Computed values

1. La-Ni-Ga compound LaNi₄Ga₆ (P-6m2): DFT-r2SCAN shear modulus 53.8 GPa, elastic modulus (E) 141 GPa, Poisson ratio 0.31, density ρ 7.97 g cm⁻³, bulk modulus (K) 125 GPa, universal anisotropy factor A_U 0.02